compound	space group	system	theory	remark	result	measured
orthorhombic ZrAs4O12	Pbcn, No. 60	-	DFT (r2SCAN)	with most of the surface rearranged	flatness of the equilibrium crystal shape 1.03; E_form (5 nm NP) -1.546 eV per atom	-
trigonal Zn17VW18N36	P-3m1, No. 164	-	DFT (r2SCAN)	-	calculated VBM–CBM gap 0.52 eV	-
orthorhombic CoIr2	Immm, No. 71	(110) surface	DFT (r2SCAN)	-	ΔE_H* (r2SCAN) -0.587 eV	-
orthorhombic Pd4Au	Immm, No. 71	(001) surface	DFT (r2SCAN)	-	surface energy σ 1.56 J/m^2	-
BeCdSn2P4	I-4	-	DFT (r2SCAN)	-	enthalpy of formation -0.21 eV per atom	-
orthorhombic ScSeF	Cmcm, No. 63	-	DFT (r2SCAN)	-	net magnetization 0.00 Bohr magnetons per atom	-
orthorhombic ZnAlPS	Pmn2_1, No. 31	-	r2SCAN+rVV10	-	density ρ 3.25 g/cm³; decomposition energy ΔEd (compound minus competing phases) -6 meV atom⁻¹; cohesive energy Ec 3.87 eV per atom	-
tetragonal Ta4NbGe3	I4/mcm, No. 140	-	DFT (r2SCAN)	-	bulk modulus B 211 GPa	-
orthorhombic V6Si5	Ibam, No. 72	-	DFT (PBEsol)	-	bulk modulus B 201 GPa	-
tetragonal V2FeGe	P4_2/mmc, No. 131	(111) surface	DFT (r2SCAN)	-	WF 4.01 eV	-
orthorhombic CaCu2O3	Pmmn, No. 59	(110) surface	DFT (r2SCAN)	on (110), next to Cu and O	dissociation barrier of adsorbed H2 (r2SCAN) 0.59 eV; r²SCAN barrier height Eb for dissociative chemisorption of gaseous H2 0.457 eV; transition-state energy ETS for dissociative adsorption of H2 (r²SCAN) 0.46 eV	-
tetragonal Hf3SiO8	I-42m, No. 121	(001) surface	band alignment (HSE06, as a correction to r2SCAN)	about 0.4 eV more on a face of like energy	E_CBM − E_CBM(GaAs) at the HSE06 level 1.42 eV; limiting energy barrier from GaAs at the lowest-energy facet with the HSE06 hybrid functional 1.42 eV	-
tetragonal Ta4FeGa	P4/mcc, No. 124	-	DFT (r2SCAN)	-	enthalpy of formation -0.16 eV per atom	-
orthorhombic La4AsTe3	Cmmm, No. 65	-	DFT (r2SCAN)	-	enthalpy of formation -1.87 eV per atom	-
cubic LiScCuAl	F-43m, No. 216	-	DFT (r2SCAN)	-	G 70 GPa; modulus of elasticity in tension 165 GPa	-
Ag8GaAl2	P21/m	(115) surface	DFT (r2SCAN)	-	WF 4.47 eV	-
orthorhombic TaV3C	Pnma, No. 62	(201) surface	DFT (r2SCAN)	-	surface energy σ 3.09 J/m^2	-
Fe2BeSi	I4/mmm	(312) surface	DFT (r2SCAN)	-	surface energy σ 2.32 J/m^2	-
tetragonal Ag2HgSiSe4	I-42m, No. 121	-	DFT (PBEsol)	-	net magnetization 0.00 Bohr magnetons per atom	-
tetragonal Al2GeTe	I-42d, No. 122	-	r2SCAN+rVV10	-	atomic volume 26.5 Å^3/atom	-
monoclinic Cu2HgSnTe3Se	Cm, No. 8	-	DFT (r2SCAN)	-	net magnetization 0.00 Bohr magnetons per atom	-
orthorhombic ordered Hf3Sn0.125Si1.875	Imm2, No. 44	-	DFT (r2SCAN)	-	atomic volume 18.2 Å^3/atom	-
hexagonal InNbS2	P-6m2, No. 187	-	r2SCAN+rVV10	-	density ρ 5.53 g/cm³; decomposition energy ΔEd (compound minus competing phases) -22 meV atom⁻¹; cohesive energy Ec 4.95 eV per atom; density of states at the Fermi energy 0.35 per eV per atom	-
Zr6CoSb2	P-62m	(11-21) surface, no spin	DFT (r2SCAN)	-	surface energy σ 1.61 J/m^2	-
monoclinic SrCaMgSi2O7	P2_1, No. 4	start: r²SCAN	G0W0 from r2SCAN	-	minimum over k of Ec(k) − Ev(k) in r2SCAN-based G0W0 8.12 eV; smallest vertical gap minus band gap by single-shot GW on r2SCAN orbitals 0.40 eV	-
triclinic Sr2La8ZrSi5O26	P1, No. 1	(100) surface	DFT (r2SCAN)	-	surface energy σ 0.88 J/m^2	-
orthorhombic K2Ag2GeSe4	Fddd, No. 70	-	DFT (r2SCAN)	-	enthalpy of formation -0.75 eV per atom	-
monoclinic ScOI	C2/m, No. 12	-	hybrid DFT (HSE06)	-	calculated direct band gap 3.30 eV	-
monoclinic Ge3TeSe2	C2/m, No. 12	start: HSE06	G0W0 from HSE06	-	smallest direct quasiparticle gap from G0W0 on top of HSE06 0.52 eV; smallest vertical gap relative to the band gap Eg, both from HSE06-based G₀W₀ 0.20 eV	-
BaPd2Zn3	Cmcm	neutral Ba vacancy, Ba-rich	r2SCAN+rVV10	-	defect formation energy 2.34 eV	-
monoclinic Mg5Au4Ge	C2/m, No. 12	(101) surface	DFT (r2SCAN)	-	surface energy σ 0.83 J/m^2	-
rocksalt MgS	-	-	DFT (PBEsol)	-	bulk modulus B 78 GPa	bulk modulus = 78.9 GPa